First-principles data

Within ωB97X, ZnCdHgO3 (space group No. 1) (remark: doubtful: it includes the strain energy of another functional's geometry) is found to have a ΔE_mix vs. Cc ZnCd2O3 and Cc ZnHg2O3 of -6.640 meV per atom.